Calculated properties

Q: What does the Wannier-Mott model (on r²SCAN's masses and permittivity) give for tetragonal MgGeAs<sub>2</sub> in I-42d (remark: by the Wannier-Mott model)?
A: The calculated excitonic binding energy entering the optical bandgap is 0.01 eV.

Q: What does the Wannier-Mott model (on r²SCAN's masses and permittivity) give for tetragonal PrSF in P4/nmm (remark: by the Wannier-Mott model; 4f levels left out)?
A: The calculated excitonic binding energy entering the optical bandgap is 0.11 eV.

Task: estimate the the Wannier-Mott model (on r²SCAN's masses and permittivity) result for tetragonal ordered BeTe<sub>0.5</sub>Se<sub>0.5</sub> in I-42d (remark: by the Wannier-Mott model).
Answer: calculated excitonic binding energy entering the optical bandgap 0.06 eV

Q: What does the Wannier-Mott model (on r²SCAN's masses and permittivity) give for tetragonal MgAl<sub>2</sub>GeN<sub>4</sub> in I-42m (remark: by the Wannier-Mott model)?
A: The calculated excitonic binding energy entering the optical bandgap is 0.16 eV.

Task: estimate the the Wannier-Mott model (on r²SCAN's masses and permittivity) result for kesterite Ag<sub>2</sub>ZnSnTe<sub>4</sub> (remark: by the Wannier-Mott model).
Answer: calculated excitonic binding energy entering the optical bandgap 0.00 eV

Task: estimate the the Wannier-Mott model (on r²SCAN's masses and permittivity) result for cubic BaSnO<sub>3</sub> in Pm-3m (remark: by the Wannier-Mott model).
Answer: calculated excitonic binding energy entering the optical bandgap 0.11 eV

Task: estimate the the Wannier-Mott model (on r²SCAN's masses and permittivity) result for orthorhombic ordered Hg<sub>0.25</sub>Zn<sub>0.75</sub>O in Pmn2<sub>1</sub> (remark: by the Wannier-Mott model).
Answer: calculated excitonic binding energy entering the optical bandgap 0.01 eV

Task: estimate the the Wannier-Mott model (on r²SCAN's masses and permittivity) result for Ag2SnSe2S in Cmc21 (remark: by the Wannier-Mott model).
Answer: calculated excitonic binding energy entering the optical bandgap 0.01 eV

Task: estimate the the Wannier-Mott model (on r²SCAN's masses and permittivity) result for orthorhombic BiSbSe<sub>3</sub> in Pnma (remark: by the Wannier-Mott model).
Answer: calculated excitonic binding energy entering the optical bandgap 0.03 eV

Task: estimate the the Wannier-Mott model (on r²SCAN's masses and permittivity) result for Ag2HgGeSe3S in Cm (remark: by the Wannier-Mott model).
Answer: calculated excitonic binding energy entering the optical bandgap 0.01 eV

Task: estimate the the Wannier-Mott model (on r²SCAN's masses and permittivity) result for orthorhombic InRhO<sub>3</sub> in Pnma (remark: by the Wannier-Mott model).
Answer: calculated excitonic binding energy entering the optical bandgap 0.06 eV

Q: What does the Wannier-Mott model (on r²SCAN's masses and permittivity) give for MgZrN2 in I41/amd (remark: by the Wannier-Mott model)?
A: The calculated excitonic binding energy entering the optical bandgap is 0.04 eV.

Task: estimate the the Wannier-Mott model (on r²SCAN's masses and permittivity) result for monoclinic Mg<sub>3</sub>TeSe<sub>2</sub> in Cc (remark: by the Wannier-Mott model).
Answer: calculated excitonic binding energy entering the optical bandgap 0.10 eV

Task: estimate the the Wannier-Mott model (on r²SCAN's masses and permittivity) result for beta-GaS (remark: by the Wannier-Mott model).
Answer: calculated excitonic binding energy entering the optical bandgap 0.06 eV

Q: What does the Wannier-Mott model (on r²SCAN's masses and permittivity) give for LaAuS2 in Pnnm (remark: by the Wannier-Mott model)?
A: The calculated excitonic binding energy entering the optical bandgap is 0.07 eV.

Q: What does the Wannier-Mott model (on r²SCAN's masses and permittivity) give for Ag2InGaTe4 in I-4 (remark: by the Wannier-Mott model)?
A: The calculated excitonic binding energy entering the optical bandgap is 0.01 eV.